Simulation summary

Calculations on a Ga atom (neighbours O at 1.81, 1.82, 1.85 and 1.91 Å; nearest metal Ga at 3.10 Å) in underdense amorphous InGaZnO4 of density 4.75 g/cm³ (defect-free, melt-quenched sample 6) with HSE06 ΔSCF on r²SCAN geometries (remark: not checked against measurements; a learned potential made the glass) yield a Ga 2p core-level binding energy shift relative to the Ga average in the defect-free film of -0.47 eV.
With r2SCAN, we obtain for the Ni_Ti defect in rutile (titania) a number of unpaired electrons in the 0 charge state of 0.0, a number of unpaired electrons in the -1 charge state of 1, a number of unpaired electrons in the -2 charge state of 2, a μ_Ni in the PAW sphere at defect charge state q = -1 of 0.86 μ_B and a μ_Ni in the PAW sphere at defect charge state q = -2 of 1.61 μ_B.
Calculations on Hf(NO3)4 adsorbed on a full inhibitor layer of acetic acid (bound by AcOH + OH* → C2H3O2* + H2O; 3.4 per nm²), less one molecule per cell, on OH-terminated amorphous SiO2 (4.1 OH nm⁻²) (cell footprint 1.45 nm²) with HSE06-D3(BJ)//r²SCAN+rVV10 (remark: not checked against measurements; one patch of a glass that a learned potential made; the slab has a lower form) yield a molecular adsorption energy, E(surface + molecule) − E(surface) − E(molecule) of -1.24 eV.
With ωB97M-V/SMD//B3LYP-D4, we obtain for the second intermediate in the aqueous cleavage of the Si-N bond of SiF3-N(SiH3)2 (a cluster model of silicon nitride) by water (helped by F⁻) (3 further explicit waters, etchant at 1 mol/L, associative path; at this point: adduct) a WBI of the Si–N bond to the leaving group of 0.62, an IAO partial charge of the central Si of 1.93 e, an IAO partial charge of the leaving nitrogen atom of -1.32 e and a bond order (Wiberg) of the new Si–O linkage of 0.37.
With optB88-vdW//rev-vdW-DF2, we obtain for the reaction cyclo[CH2CH2CHCHCH]* → CpH* + H* on Al/Ir-terminated IrAl(110) (remark: not checked against measurements) a reaction energy relative to isolated adsorbed species, without coadsorbate interactions of -0.51 eV.
Calculations on the reaction [C2H3O2]* + RuCp2 → C5H5* + [C2H3O2]Ru(C5H5) (RuCp2 = bis(cyclopentadienyl)ruthenium) at a full inhibitor layer of acetic acid (bound by AcOH + NH2* → C2H3O2* + NH3; 4.3 per nm²) on a-Si3N4 surface bearing 4.3 NH2 groups and 4.3 NH groups per nm² (10 Pa gas pressure, 1.16 nm² cell) with transition-state theory on rev-vdW-DF2//r²SCAN+rVV10 (remark: not checked against measurements; from a constrained structure, not a true saddle; its edge-sharing tetrahedra may be unusually reactive; one patch of a glass that a learned potential made; the slab has a lower form; with estimated vibrations) yield a log10 of the first-order rate constant for reaction of the adsorbed species, in s⁻¹, at 250 °C of -34.0.
Calculations on an In atom (neighbours O at 2.08, 2.09, 2.12, 2.24 and 2.29 Å; nearest metal Zn at 3.15 Å; 4.44 Å from the defect) at an O vacancy (charge +1; the missing O was bonded to 3 In and 1 Ga; nearest metals Ga at 1.8 Å, In at 2.4 Å, In at 2.4 Å, In at 2.5 Å and Ga at 3.6 Å) in a-In–Ga–Zn–O with cation ratio In:Ga:Zn = 2:1:2 with r2SCAN (remark: not checked against measurements; a learned potential made the glass; this method's Ga and In couplings were 30 to 70% too small in two measured radicals; the isotropic part lacks core polarization; this form is never the stable one in HSE06) yield a ¹¹⁵In Fermi contact hyperfine coupling of 81.9 MHz, an A_min(¹¹⁵In) (hyperfine principal value of smallest magnitude) of 80.9 MHz, an A_mid(¹¹⁵In) (hyperfine principal value of intermediate magnitude) of 81.5 MHz and a largest-magnitude eigenvalue of the In-115 hyperfine matrix of 83.3 MHz.
Calculations on the reaction Ti(C6H6)* → Ti(cyclo[CCHCHCHCHCH])* + H* on N/Ti-terminated TiN(100) with harmonic transition-state theory on RPBE//rev-vdW-DF2 yield a log10(kf/s⁻¹) at 200 °C of -4.9, a log10(kf/s⁻¹) at 300 °C of -1.9, a log10(kf/s⁻¹) at 400 °C of 0.3 and a log₁₀(k_−1/s⁻¹), reverse step, per site with θ = 1 for each reacting adsorbate, T = 300 °C of 7.2.